Calculated properties

P21/c monoclinic phase of ZrO₂ with Fe dopants at 6.25% of cation sites and charge-neutralizing O vacancies at 1.56% of sites, stress-free, Zr₃₀Fe₂O₆₃ SQS supercell, one configuration; r²SCAN; direction-averaged clamped-strain static permittivity 20.4; lowest principal low-frequency permittivity at constant strain, electronic plus ionic 17.3; intermediate principal static dielectric constant (strain-clamped) 21.3; greatest principal value of the static relative permittivity tensor at zero strain change 22.5
Ca-doped SrTiO₃ perovskite (4 Ca replacing Sr per 8 f.u.), one quasi-random cell, (110) film at +2% biaxial strain, space group P1, pseudocubic axes a ≤ b, single domain at 0 K and fixed strain; DFT-LDA (remark: the same calculation in r2SCAN+rVV10 missed its lab check; the perovskite cell's tilts and polarity may come from its cation order; for one orientation of the dopants; the cell is polar, so this may be a frozen ferroelectric's response; omits the quantum motion that keeps real SrTiO3 non-polar); average static permittivity ⟨ε_s⟩ 174; out-of-plane static dielectric constant 97.6; ε_s along a 153; static dielectric tensor component ε_bb 49.6; c-axis static dielectric constant 321
polar orthorhombic (Pca21) HfO₂ with La on 12.5% of the cation sites and W on 6.25% of the cation sites, stress-free, Hf₂₆La₄W₂O₆₄ SQS supercell, one configuration; HSE; direction-averaged clamped-strain static permittivity 26.6; low-frequency dielectric constant along [100], the long axis, at constant strain 20.3; constant-strain static dielectric constant, b-axis component 31.9; polar-axis (c) static dielectric constant, strain-clamped 27.5
anatase TiO₂ co-doped with 1 Ba substituting for Ti and 2 interstitial H per 8 formula units, lowest-energy configuration found, relaxed to zero stress, space group P1, parent anatase axes with a ≤ b, single domain at 0 K and constant strain; GGA-PBEsol (remark: the same calculation in r2SCAN+rVV10 missed its lab check; its symmetry isn't settled); average static permittivity ⟨ε_s⟩ 39.9; ε_s along a 50.4; static dielectric tensor component ε_bb 41.9; c-axis static dielectric constant 27.3
perovskite BaTiO3, (111) film clamped to the lattice of SrRuO3, space group R3m, pseudocubic axes a ≤ b ≤ c, single domain at 0 K and fixed strain; r²SCAN+rVV10 with PBEsol's Born charges and ε∞ (remark: this method missed its lab check; functionals disagree over twofold along one direction; the cell is polar, so this may be a frozen ferroelectric's response); average static permittivity ⟨ε_s⟩ 66.3; out-of-plane static dielectric constant 49.6; ε_s along a 65.9; static dielectric tensor component ε_bb 65.9; c-axis static dielectric constant 66.9
Pca2₁ HfO₂ with 3.12% Gd on cation sites and 1.56% F on anion sites, stress-free, Hf₃₁GdO₆₃F SQS supercell, one configuration; GGA-PBEsol; direction-averaged clamped-strain static permittivity 22.2; low-frequency dielectric constant along [100], the long axis, at constant strain 19.8; constant-strain static dielectric constant, b-axis component 24.4; polar-axis (c) static dielectric constant, strain-clamped 22.4
Hf₀.₅Zr₀.₅O₂:Y (Pca2₁, 12.5% cation-site substitution, 3.12% of O sites vacant for charge balance), (111) film, 0% biaxial strain, one Hf₁₄Zr₁₄Y₄O₆₂ SQS; r²SCAN+rVV10 (remark: not checked against measurements); direction-averaged clamped-strain static permittivity 24.3; static relative permittivity ε_r along the film normal at constant strain 23.9; direction-averaged optical permittivity 4.73; low-frequency dielectric constant along [100], the long axis, at constant strain 20.5; constant-strain static dielectric constant, b-axis component 24.3; polar-axis (c) static dielectric constant, strain-clamped 28.2
(110) SrO/BaO superlattice in the rock-salt structure, 3 and 1 cation planes in turn, stress-free, space group Pmmm, pseudocubic axes a ≤ b, single domain at 0 K and fixed strain; r²SCAN+rVV10 with PBEsol's Born charges and ε∞ (remark: not checked against measurements); average static permittivity ⟨ε_s⟩ 27.3; static k value (out of plane) 23.7; ε_s along a 28.2; static dielectric tensor component ε_bb 28.2; c-axis static dielectric constant 25.5